Calculated properties

| formula | symmetry | system | theory | remark | result |
|---|---|---|---|---|---|
| zinc-blende GaP | F-43m | As on Ga's site, charge -1, spin 1/2, about C3v symmetry, nucleus: P with 4 Ga at 2.35 to 2.36 Å, 5.39 Å from the atom with the most spin, mean of 3 alike | DD-PBE0 on HSE06 geometries | a mean over unlike nuclei or directions; the isotropic part lacks core polarization | isotropic ³¹P hyperfine coupling constant 52.8 MHz; b(³¹P) (A∥ = a + 2b) 3.10 MHz |
| a single Co adatom on monolayer h-BN under 1.5% of biaxial tension | - | - | DFT-PBEsol | the same calculation in r2SCAN+rVV10 missed its lab check on metal adatoms; a closer site of lower spin may have been missed | adatom adsorption energy, E_ads = E(slab+atom) − E(slab) − E(atom) -0.974 eV |
| β-Si3N4(0001) with surface densities of 6.0 nm⁻² for NH2 and 6.0 nm⁻² for NH | - | band of the bend of NH bonded to Ru and Si (the lower in wavenumber of 2 such; one mode per cell) at the reacting site after the step N-H* + RuCp2 → N-Ru(C5H5)* + CpH, 1.5 nm² cell | rev-vdW-DF2 | such values missed their lab check in r2SCAN+rVV10; the product may have lower forms; less sure, as it couples to atoms that were held | harmonic vibrational wavenumber ν̃ 701 1/cm |
| bare molybdenum (110) substrate | - | band of the symmetric C-H stretch of CH2 bonded to C and S (one mode per cell) at the reacting site after the step EtSH → SEt* + H* (EtSH dissociates at a bond to H), 1.1 nm² cell | r²SCAN+rVV10 | not checked against measurements; the product may have lower forms | IIR per cell (E ⊥ surface) 1.6 km/mol |
| cubic nickel (Ni) | Fm-3m | in tension along [111], other stresses relaxed | DFT-PBEsol | - | E (small strain) 371 GPa |
| hexagonal molybdenum ditelluride | - | Pb substitutional on Mo, in the growth that favours it most, with chemical potentials relative to the elements of -0.97 eV for Pb and -0.92 eV for Mo | r²SCAN+rVV10 with HSE06 band edges | not checked against measurements | energy of formation for net charge +1 with the electron chemical potential at the VBM 3.50 eV; energy of formation for net charge 0 with the electron chemical potential at the VBM 3.84 eV; energy of formation for net charge -1 with the electron chemical potential at the VBM 4.61 eV; energy of formation for net charge -2 with the electron chemical potential at the VBM 5.68 eV; formation energy for EF in the middle of the band gap 3.84 eV |
| near-interface O_i at the GaN(0001)/Al2SiO5 interface | - | 0.4 Å into the amorphous Al2SiO5 from interface 2, the N face, (000-1), of GaN against Al2SiO5, bonded to 1 H + 1 N at charge 0, bonded to 2 Al at charge -2 | DFT-r2SCAN | one site in one model; a metastable level in HSE06; includes a wider rearrangement of the stack; the defect moves or rebonds away from this site; the same calculation in HSE06 missed its lab check | thermodynamic charge transition level ε(0/-1) referenced to the GaN valence band maximum 0.02 eV; thermodynamic charge transition level ε(-1/-2) referenced to the GaN valence band maximum 0.04 eV |
| α-quartz silica | P3221 | Al substitutional on Si paired with a Li interstitial defect, charge +1, spin 1/2, about C1 symmetry, nucleus: O with 1 Si at 1.61 Å, 1 Al at 1.73 Å and 1 Li at 1.96 Å, 2.76 Å from the atom with the most spin | r²SCAN on HSE06 geometries | HSE06, which gave the structure, may spread the hole too far | ¹⁷O nuclear quadrupole coupling e²Qq/h -2.88 MHz; Voronoi spin population of the atom 0.097 electrons |
| In2O3 (Ia-3) with Br on 4.17% of the O sites (1.9×10²¹ cm⁻³) | - | periodic array of neutral dopants, at the undoped r2SCAN lattice | DFT-r2SCAN | not checked against measurements | average relative change in lattice parameter for an unconstrained cell 1.383 %; linear lattice dilation per unit dopant density 7.24 Å^3; calculated energy gap change attributable purely to doping-induced lattice strain -0.235 eV |
| surface reaction CHCHCHC_ads → CCHCHC_ads + H_ads on single-crystal Pt(111) | - | - | rev-vdW-DF2 | not checked against measurements | reaction energy for separately adsorbed reactants and products -0.17 eV |
| amorphous In-Zn-O with In:Zn = 1:1 | - | In atom (bonded to 6 O; 3.66 Å from the defect) at an O vacancy holding one H (charge -1; as H on metal; the missing O was bonded to 1 In and 2 Zn; nearest metals Zn at 1.7 Å, In at 1.9 Å, Zn at 2.0 Å, Zn at 3.1 Å and Zn at 3.4 Å) | HSE06 on r²SCAN geometries | such values missed their lab check, which had only other elements; a learned potential made the glass; it may ionize in a larger cell; metals trap two of the electrons, and in HSE06 such forms are almost never as stable as charge +1 | ¹¹⁵In NMR quadrupolar coupling parameter C_Q -230 MHz |
| encounter complex of HfF4 and CH3CH(CH3)OH in the gas-phase protolysis yielding Hf(CH3CH(CH3)O)F3 and HF | - | singlet | r²SCAN-D4//ωB97X-D3(BJ) | not checked against measurements | enthalpy relative to the separated reactants at 298 K -93.0 kJ mol⁻¹ |